compound	symmetry	system	method	result
Ti(IO₃)₄	P1̄	CB electrons	HSE06 with spin–orbit coupling	Seebeck coefficient at 900 K (doping 1e+18 per cm³) -671 μV/K; Seebeck coefficient at 900 K (doping 1e+19 per cm³) -473 μV/K; Seebeck coefficient at 900 K (doping 1e+20 per cm³) -282 μV/K; Seebeck coefficient at 900 K (doping 1e+21 per cm³) -125 μV/K
InNbO₄	Pnc2	-	r2SCAN meta-GGA	formation energy -2.5 eV per atom
Cd₄Te₃Se	Pmm2	-	r2SCAN and r2SCAN+rVV10	refractive indices for light polarised (along a) 2.707; refractive indices for light polarised (along b) 2.711; refractive indices for light polarised (along c) 2.704
Mg₂ZnMoN₄	I4̄2m	300 K	r2SCAN meta-GGA	median free path (heat carriers) 150 nm; median speed (heat carriers) 3.8 km/s; median lifetime (heat carriers) 36 ps
Ba4Mn3ZrO12	R-3m	at 300 K	r2SCAN+U	median free path (heat carriers) 34 nm; median speed (heat carriers) 3.0 km/s; median lifetime (heat carriers) 12 ps
CaCu₂S₂	P3̄m1	-	r2SCAN meta-GGA	band gap's slope at 300 K -0.36 meV/K; band gap's zero point shift -104 meV; band gap's shift at 300 K -163 meV; band gap's change from 0 to 300 K -59 meV; mean electronic permittivity 7.40
Ba₃HfSn₂O₉	P3̄m1	-	r2SCAN meta-GGA	strongest infrared line 259 cm-1; strongest infrared line's intensity 3678 km/mol; total infrared intensity 13552 km/mol; highest polar longitudinal frequency 739 cm-1
LaPt4In	F-43m	-	PBEsol with spin–orbit coupling	superconducting gap 0.29 meV; gap spread 33 %; London penetration depth 89 nm; coherence length 150 nm; Sommerfeld coefficient with phonon enhancement 11 mJ/(K² mol of formula units); states of both spins at Fermi level 0.46 per eV per atom